{"formula": "La2GeS5", "sg": "No. 14", "xc": "r²SCAN", "elastic stiffness constant C11 [GPa]": 91.8, "elastic stiffness constant C12 [GPa]": 49.8, "elastic stiffness constant C13 [GPa]": 36.0, "elastic stiffness constant C22 [GPa]": 109, "elastic stiffness constant C23 [GPa]": 35.2, "elastic stiffness constant C33 [GPa]": 95.3}
{"formula": "MoF3", "sg": "No. 167", "xc": "r²SCAN+U", "elastic stiffness constant C11 [GPa]": 44.2, "elastic stiffness constant C12 [GPa]": 1.2, "elastic stiffness constant C13 [GPa]": 26.7, "elastic stiffness constant C33 [GPa]": 64.0, "elastic stiffness constant C44 [GPa]": 40.4, "elastic stiffness constant C14 [GPa]": -20.0}
{"formula": "Cu2AgZn3", "sg": "No. 123", "xc": "r²SCAN", "elastic stiffness constant C11 [GPa]": 143, "elastic stiffness constant C12 [GPa]": 112, "elastic stiffness constant C13 [GPa]": 120, "elastic stiffness constant C33 [GPa]": 128, "elastic stiffness constant C44 [GPa]": 81.4, "elastic stiffness constant C66 [GPa]": 77.3}
{"formula": "LuCuW2O8", "sg": "P2/c", "xc": "r²SCAN", "elastic stiffness constant C46 [GPa]": 12.2}
{"formula": "SrAg2Zn2", "sg": "No. 139", "xc": "r²SCAN", "elastic stiffness constant C11 [GPa]": 87.0, "elastic stiffness constant C12 [GPa]": 33.6, "elastic stiffness constant C13 [GPa]": 53.8, "elastic stiffness constant C33 [GPa]": 64.5, "elastic stiffness constant C44 [GPa]": 21.2, "elastic stiffness constant C66 [GPa]": 6.6}
{"formula": "Y8PtAs3Te4", "sg": "No. 166", "xc": "r²SCAN+rVV10", "elastic stiffness constant C11 [GPa]": 128, "elastic stiffness constant C12 [GPa]": 38.4, "elastic stiffness constant C13 [GPa]": 48.7, "elastic stiffness constant C33 [GPa]": 110, "elastic stiffness constant C44 [GPa]": 54.3, "elastic stiffness constant C14 [GPa]": -18.9}
{"formula": "pseudowollastonite-type BaGeO3", "xc": "r²SCAN", "elastic stiffness constant C46 [GPa]": 1.5}
{"formula": "SrSnO2", "sg": "No. 59", "xc": "r²SCAN+rVV10", "remark": "elastically unstable", "elastic stiffness constant C11 [GPa]": 72.2, "elastic stiffness constant C12 [GPa]": 36.5, "elastic stiffness constant C13 [GPa]": 10.6, "elastic stiffness constant C22 [GPa]": 137, "elastic stiffness constant C23 [GPa]": 13.9, "elastic stiffness constant C33 [GPa]": 48.0}
{"formula": "CsAgTeS3", "sg": "No. 14", "xc": "r²SCAN+rVV10", "elastic stiffness constant C44 [GPa]": 13.8, "elastic stiffness constant C55 [GPa]": 12.0, "elastic stiffness constant C66 [GPa]": 13.1, "elastic stiffness constant C15 [GPa]": -5.5, "elastic stiffness constant C25 [GPa]": 1.0, "elastic stiffness constant C35 [GPa]": 2.7}
{"formula": "Tl2MnSnTe4", "sg": "No. 121", "xc": "r²SCAN+rVV10", "elastic stiffness constant C11 [GPa]": 40.8, "elastic stiffness constant C12 [GPa]": 17.9, "elastic stiffness constant C13 [GPa]": 17.4, "elastic stiffness constant C33 [GPa]": 58.1, "elastic stiffness constant C44 [GPa]": 15.8, "elastic stiffness constant C66 [GPa]": 14.0}
{"formula": "BaYCrO4", "sg": "No. 62", "xc": "r²SCAN+U", "elastic stiffness constant C11 [GPa]": 243, "elastic stiffness constant C12 [GPa]": 76.3, "elastic stiffness constant C13 [GPa]": 89.7, "elastic stiffness constant C22 [GPa]": 310, "elastic stiffness constant C23 [GPa]": 80.7, "elastic stiffness constant C33 [GPa]": 247}
{"formula": "K2CaCdP2", "sg": "No. 72", "xc": "r²SCAN+rVV10", "elastic stiffness constant C44 [GPa]": 10.7, "elastic stiffness constant C55 [GPa]": 25.9, "elastic stiffness constant C66 [GPa]": 14.2}
{"formula": "C13H13AgN4O3S", "sg": "P-1", "xc": "r²SCAN+rVV10", "elastic stiffness constant C24 [GPa]": 0.8, "elastic stiffness constant C25 [GPa]": 4.8, "elastic stiffness constant C26 [GPa]": 2.8, "elastic stiffness constant C34 [GPa]": -1.6, "elastic stiffness constant C35 [GPa]": 12.7, "elastic stiffness constant C36 [GPa]": 0.0}
{"formula": "NbV5Sb2", "sg": "P-4m2", "xc": "r²SCAN", "elastic stiffness constant C11 [GPa]": 354, "elastic stiffness constant C12 [GPa]": 95.2, "elastic stiffness constant C13 [GPa]": 109, "elastic stiffness constant C33 [GPa]": 313, "elastic stiffness constant C44 [GPa]": 62.6, "elastic stiffness constant C66 [GPa]": 78.3}
{"formula": "TaNbAu", "sg": "P21/m", "xc": "r²SCAN", "elastic stiffness constant C11 [GPa]": 290, "elastic stiffness constant C12 [GPa]": 132, "elastic stiffness constant C13 [GPa]": 152, "elastic stiffness constant C22 [GPa]": 300, "elastic stiffness constant C23 [GPa]": 146, "elastic stiffness constant C33 [GPa]": 309}
{"formula": "Ca6InO8", "sg": "No. 225", "xc": "r²SCAN", "elastic stiffness constant C11 [GPa]": 191, "elastic stiffness constant C12 [GPa]": 62.4, "elastic stiffness constant C44 [GPa]": 60.5}
{"formula": "ordered La4As2.5P0.5", "sg": "No. 82", "xc": "r²SCAN+rVV10", "elastic stiffness constant C16 [GPa]": -0.1}
{"formula": "CuTi(PO4)2", "sg": "No. 11", "xc": "r²SCAN", "elastic stiffness constant C44 [GPa]": 44.3, "elastic stiffness constant C55 [GPa]": 39.3, "elastic stiffness constant C66 [GPa]": 18.3, "elastic stiffness constant C15 [GPa]": 6.8, "elastic stiffness constant C25 [GPa]": -3.7, "elastic stiffness constant C35 [GPa]": 21.5}
{"formula": "ordered CaNi2Sn0.5Si0.5", "sg": "No. 164", "xc": "r²SCAN", "elastic stiffness constant C11 [GPa]": 190, "elastic stiffness constant C12 [GPa]": 81.6, "elastic stiffness constant C13 [GPa]": 24.0, "elastic stiffness constant C33 [GPa]": 101, "elastic stiffness constant C44 [GPa]": 19.4, "elastic stiffness constant C14 [GPa]": 0.5}
{"formula": "Sc5Ru4Sn", "sg": "P4/mmm", "xc": "r²SCAN", "elastic stiffness constant C11 [GPa]": 241, "elastic stiffness constant C12 [GPa]": 73.5, "elastic stiffness constant C13 [GPa]": 87.8, "elastic stiffness constant C33 [GPa]": 175, "elastic stiffness constant C44 [GPa]": 49.7, "elastic stiffness constant C66 [GPa]": 46.2}
{"formula": "pentahydroborite (CaB2O(OH)6·2H2O)", "xc": "r²SCAN+rVV10", "elastic stiffness constant C11 [GPa]": 118, "elastic stiffness constant C12 [GPa]": 26.5, "elastic stiffness constant C13 [GPa]": 24.8, "elastic stiffness constant C22 [GPa]": 93.5, "elastic stiffness constant C23 [GPa]": 31.1, "elastic stiffness constant C33 [GPa]": 86.3}
{"formula": "MgNi2O3(O2)", "sg": "No. 63", "xc": "r²SCAN+U", "elastic stiffness constant C11 [GPa]": 234, "elastic stiffness constant C12 [GPa]": 45.0, "elastic stiffness constant C13 [GPa]": 50.5, "elastic stiffness constant C22 [GPa]": 101, "elastic stiffness constant C23 [GPa]": 36.4, "elastic stiffness constant C33 [GPa]": 116}
{"formula": "Sr4Bi2O9", "sg": "No. 14", "xc": "r²SCAN", "elastic stiffness constant C44 [GPa]": 56.4, "elastic stiffness constant C55 [GPa]": 46.1, "elastic stiffness constant C66 [GPa]": 56.9, "elastic stiffness constant C15 [GPa]": 11.7, "elastic stiffness constant C25 [GPa]": -4.3, "elastic stiffness constant C35 [GPa]": -2.1}
{"formula": "Zr5ZnBi3", "sg": "No. 193", "xc": "r²SCAN", "elastic stiffness constant C11 [GPa]": 201, "elastic stiffness constant C12 [GPa]": 69.7, "elastic stiffness constant C13 [GPa]": 55.3, "elastic stiffness constant C33 [GPa]": 220, "elastic stiffness constant C44 [GPa]": 56.6}
{"formula": "BeGeAsP", "sg": "No. 24", "xc": "r²SCAN", "elastic stiffness constant C44 [GPa]": 77.0, "elastic stiffness constant C55 [GPa]": 77.2, "elastic stiffness constant C66 [GPa]": 78.5}
{"formula": "Ag3O4", "sg": "No. 14", "xc": "r²SCAN", "elastic stiffness constant C46 [GPa]": -0.3}
{"formula": "SiTeS", "sg": "No. 14", "xc": "r²SCAN+rVV10", "elastic stiffness constant C11 [GPa]": 17.5, "elastic stiffness constant C12 [GPa]": 8.7, "elastic stiffness constant C13 [GPa]": 10.5, "elastic stiffness constant C22 [GPa]": 32.8, "elastic stiffness constant C23 [GPa]": 2.4, "elastic stiffness constant C33 [GPa]": 41.8}
{"formula": "Ba4In3Sn", "sg": "No. 25", "xc": "r²SCAN", "elastic stiffness constant C11 [GPa]": 47.5, "elastic stiffness constant C12 [GPa]": 15.9, "elastic stiffness constant C13 [GPa]": 17.3, "elastic stiffness constant C22 [GPa]": 46.2, "elastic stiffness constant C23 [GPa]": 14.3, "elastic stiffness constant C33 [GPa]": 38.8}
{"formula": "CdP4", "sg": "No. 14", "xc": "r²SCAN", "elastic stiffness constant C44 [GPa]": 42.3, "elastic stiffness constant C55 [GPa]": 20.4, "elastic stiffness constant C66 [GPa]": 41.7, "elastic stiffness constant C15 [GPa]": 2.9, "elastic stiffness constant C25 [GPa]": 1.9, "elastic stiffness constant C35 [GPa]": -7.2}
{"formula": "Li4TeO5", "sg": "No. 2", "xc": "r²SCAN", "elastic stiffness constant C45 [GPa]": 23.4, "elastic stiffness constant C46 [GPa]": 10.6, "elastic stiffness constant C56 [GPa]": 2.4}
{"formula": "Na2C3O2", "sg": "No. 15", "xc": "r²SCAN", "elastic stiffness constant C11 [GPa]": 55.3, "elastic stiffness constant C12 [GPa]": 33.3, "elastic stiffness constant C13 [GPa]": 18.6, "elastic stiffness constant C22 [GPa]": 108, "elastic stiffness constant C23 [GPa]": 18.7, "elastic stiffness constant C33 [GPa]": 58.1}
{"formula": "Y2NiCoO6", "sg": "No. 14", "xc": "r²SCAN+U", "elastic stiffness constant C46 [GPa]": -7.8}